DFT results

compound; symmetry; method; result
Y3Co7Pd2; R-3m; DFT (PBEsol); "N(E) within ~0.4 eV of EF 1.172 states/eV per atom; DOS spin polarization near EF -55.18 %; polycrystalline shear modulus in the Voigt-Reuss-Hill approximation 43.21 GPa; Young's modulus (Voigt–Reuss–Hill average) 118.0 GPa; C11 216.9 GPa; C12 126.9 GPa"
ZrPd intermetallic; No. 129; HSE06 hybrid DFT; atomic volume 18.7 Å³ per atom